Calculated properties

| Formula | System | Theory | Remark | Result |
|---|---|---|---|---|
| GaN (P63mc) with Ge on 2.78% of the N sites (1.2×10²¹ cm⁻³) | periodic array of neutral dopants, at the undoped r2SCAN lattice, no spin-orbit coupling | LAK on r²SCAN geometries | not checked against measurements | band velocity relative to the undoped band's (corrected for the array's band folding, valence band, at the level that one hole per dopant would reach) 0.96; unfolded VB spectral weight retention at the one-hole-per-dopant level 69 %; share of the band on Ge (valence band, at the level that one hole per dopant would reach) 0.4 %; share of the band on the replaced atom before doping (valence band, at the level that one hole per dopant would reach) 2.1 % |
| heavily selenium-doped GaAs (F-43m, 1.4×10²¹ dopant atoms/cm³ on 6.25% of the arsenic sites) | periodic array of neutral dopants, at the undoped r2SCAN lattice, no spin-orbit coupling | LAK on r²SCAN geometries | not checked against measurements | band velocity at the Fermi surface normalized to the undoped band's (corrected for the dopant array's band folding) 0.97; spectral weight retained by the unfolded band at E_F 91 %; Se-projected weight of the band at E_F 5.2 %; replaced-atom character of the undoped band at the Fermi surface 2.4 % |
| heavily sulfur-doped InP (F-43m, 1.2×10²¹ dopant atoms/cm³ on 6.25% of the phosphorus sites) | periodic array of neutral dopants, at the undoped r2SCAN+rVV10 lattice, no spin-orbit coupling | LAK on r²SCAN geometries | not checked against measurements; the band is ill-defined at some k-points | band velocity at the Fermi surface normalized to the undoped band's (corrected for the dopant array's band folding) 0.97; spectral weight retained by the unfolded band at E_F 72 %; S-projected weight of the band at E_F 6.3 %; replaced-atom character of the undoped band at the Fermi surface 2.6 % |
| Si-doped InAs (F-43m, 5.6×10²⁰ cm⁻³, 3.12% of In sites substituted) | periodic array of neutral dopants, at the undoped r2SCAN+rVV10 lattice, no spin-orbit coupling | LAK on r²SCAN geometries | not checked against measurements | band velocity at the Fermi surface normalized to the undoped band's (corrected for the dopant array's band folding) 0.96; spectral weight retained by the unfolded band at E_F 75 %; Si-projected weight of the band at E_F 3.1 %; replaced-atom character of the undoped band at the Fermi surface 1.9 % |